Crystal; Space group; Theory; F 2p orbital occupancy per atom; Barycentre of the filled part of the F 2p band referenced to the valence band edge E_v [eV]
NaSbO₂F₂; #14; DFT-r2SCAN; 5.7; -3.07